When Ba3In2As2P2 in Cm, No. 8 is calculated with SG4 (remark: doubtful: the gap is so narrow that the bands may be crossed or inverted), the calculated electronic band gap is 0.1 eV. We ran SG4 on an Al substitutional on Ge (Al(Ge)) in Cu2ZnGeS2Te2 in Fmm2, No. 42 (1/4 substitution) and found that its density of states within about 0.4 eV of the Fermi energy is 0.180 states/eV per atom. We ran optB88-vdW on TaPd6Cu5 in Cmmm (remark: doubtful: it includes the strain energy of another functional's geometry) and found that its heat of formation is -0.2 eV per atom. When a P substitutional on O (P(O)) (site 1 of 3) in θ-alumina in C2/m, No. 12 (1/36 substitution) is calculated with DD-RSH-CAM, the calculated highest occupied to lowest unoccupied eigenvalue gap is 3.328 eV, the net spin magnetisation per cell is 1 μB and the maximum spin magnetic moment on a single atom is 0.400 μB.